We ran r2SCAN+D4 on the (11-20) surface of calcium magnesium arsenide (CaMg<sub>5</sub>As<sub>4</sub>) in P-3m1 (4.3 Å slab) and found that its VBM depth below vacuum is 4.64 eV.
We ran MS1 on the (0001) surface of hexagonal LaH3O3 in P63/m (5.7 Å film) and found that its VBM depth below vacuum is 5.55 eV.
When the (001) surface of rubidium calcium bromide (Rb<sub>2</sub>CaBr<sub>4</sub>) in C2/m (8.1 Å slab) is calculated with r2SCAN+rVV10+SOC, the VBM depth below vacuum is 5.80 eV.
We ran r2SCAN on the (11-20) surface of ordered In<sub>0.5</sub>Ga<sub>0.5</sub>F<sub>3</sub> in R-3 (12.9 Å slab) and found that its VBM depth below vacuum is 10.12 eV.
When the (100) surface of RbBaBr3 in Pmmn (4.9 Å film) is calculated with PBEsol+D3(BJ), the VBM depth below vacuum is 5.64 eV.
We ran LDA on the (110) surface of Cs2KIrH6 in Fm-3m (6.2 Å film) and found that its VBM depth below vacuum is 3.31 eV.
We ran TM on the (100) surface of ordered K<sub>0.5</sub>Li<sub>0.5</sub>CuCl<sub>2</sub> in I222 (12.7 Å slab) and found that its VBM depth below vacuum is 5.36 eV.
We ran HSE06+D3(BJ) on a sheet of Hf2Ti2SnS10 in C2/m (2 layers) and found that its VBM depth below vacuum is 6.91 eV.
We ran HSE06 on the (001) surface of Sr2CrN3 in P-1 (12.1 Å film) and found that its VBM depth below vacuum is 3.91 eV.
When a (100) surface slab of silver nickel oxide (AgNiO<sub>2</sub>) (around 10 Å in thickness, indices relative to the ordered structure's axes, outermost O exchanged for S) is calculated with r2SCAN (remark: doubtful), the VBM depth below vacuum is 5.28 eV.
When a 2D form of Cl2 H1 La1 in R3m (2L) is calculated with optB88-vdW, the VBM depth below vacuum is 7.80 eV.
We ran HSE06 on the (110) surface of calcium ruthenium oxide (Ca<sub>2</sub>Ru<sub>3</sub>O<sub>8</sub>) in C2/m (5.0 Å slab) and found that its VBM depth below vacuum is 4.96 eV.
When the (100) surface of ordered Cd<sub>0.2</sub>Zn<sub>0.8</sub>S<sub>0.4</sub>Se<sub>0.6</sub> in Imm2 (7.9 Å slab) is calculated with r2SCAN, the VBM depth below vacuum is 6.05 eV.
We ran r2SCAN on the (010) surface of ordered AlP<sub>0.2</sub>As<sub>0.2</sub>Sb<sub>0.6</sub> in Imm2 (8.4 Å slab) and found that its VBM depth below vacuum is 5.05 eV.
When the (010) surface of ordered HgSe<sub>0.2</sub>Te<sub>0.8</sub> in Cm (9.1 Å slab) is calculated with PBEsol (remark: doubtful: the cells may differ in a second way, such as a distortion that only some of them made, so their differences needn't come from the stated change), the VBM depth below vacuum is 4.95 eV.
When the (100) surface of MgC2 in P42/mnm (7.8 Å film) is calculated with HSE06, the VBM depth below vacuum is 7.13 eV.
When the (100) surface of Bi1 Ca2 Cd1 Sb1 in Cmc2<sub>1</sub> (7.0 Å slab) is calculated with HISS, the VBM depth below vacuum is 4.34 eV.
We ran r2SCAN on the (11-20) surface of magnesium lanthanum niobium oxide (MgLa<sub>2</sub>NbO<sub>6</sub>) in R-3 (11.4 Å slab) and found that its VBM depth below vacuum is 3.43 eV.
When the (101) surface of lithium lutetium sulfide (LiLuS<sub>2</sub>) in I4<sub>1</sub>/amd (9.5 Å slab) is calculated with HSE06, the VBM depth below vacuum is 6.52 eV.
When the (001) surface of strontium zinc oxide (Sr<sub>2</sub>ZnO<sub>3</sub>) in C2/c (5.9 Å slab) is calculated with r2SCAN+D3(BJ)-ATM, the VBM depth below vacuum is 4.50 eV.
When the (100) surface of Ag1 B1 O4 Zn2 in I-42m (9.5 Å slab) is calculated with LDA, the VBM depth below vacuum is 6.67 eV.
When the (001) surface of strontium silver telluride (SrAg<sub>2</sub>Te<sub>2</sub>) in C2/c (6.8 Å slab) is calculated with r2SCAN, the VBM depth below vacuum is 4.87 eV.
When the (11-20) surface of Pb2 S2 Sn1 Te1 in P-3m1 (4.3 Å slab) is calculated with r2SCAN, the VBM depth below vacuum is 4.94 eV.
We ran HSE06 on the (11-20) surface of magnesium bismuth oxide (MgBiO<sub>3</sub>) in R-3 (11.1 Å slab) and found that its VBM depth below vacuum is 6.61 eV.
We ran WC on the (100) surface of Al1 As2 B2 P1 in Imm2 (3.5 Å slab) and found that its VBM depth below vacuum is 5.59 eV.
We ran PBEsol on the (100) surface of Cd1 Cu2 Ge1 S4 in I-42m (10.9 Å slab) and found that its VBM depth below vacuum is 5.89 eV.
We ran PBEsol on the CaHgI2 (11-20) surface in R-3m (film thickness 15.4 Å) (remark: doubtful: this method may have relaxed the cell to another structure than the given one) and found that its VBM depth below vacuum is 5.60 eV.
When the (11-20) surface of ordered In<sub>0.25</sub>Al<sub>0.75</sub>As<sub>0.75</sub>Sb<sub>0.25</sub> in R3m (8.4 Å slab) is calculated with PBEsol, the VBM depth below vacuum is 5.09 eV.
When the (110) surface of GaNbO4 in I41md (4.6 Å film) is calculated with r2SCAN+rVV10, the VBM depth below vacuum is 8.22 eV.
We ran r2SCAN on a (100) surface slab of sodium indium bromide (Na<sub>4</sub>InBr<sub>5</sub>) (film thickness ~14 Å, {310}-oriented with respect to the parent cubic axes) and found that its VBM depth below vacuum is 4.14 eV.
When a 2D form of P1 Si1 in R3m (2L) is calculated with r2SCAN+D3(BJ), the VBM depth below vacuum is 5.63 eV.
We ran HSE06 on a Cl<sub>Se</sub> center (site 2 of 2) in a sheet of ordered MoS<sub>1.25</sub>Se<sub>0.5</sub>Te<sub>0.25</sub> (1 in every 8 substituted) (remark: doubtful) and found that its VBM depth below vacuum is 4.81 eV.